the gas-phase dissociative electron attachment e⁻ + BCl → B + Cl⁻; r²SCAN-D4//ωB97X-D3(BJ) (remark: not checked against measurements); 0 K thermochemical limit for the reaction: 1.68 eV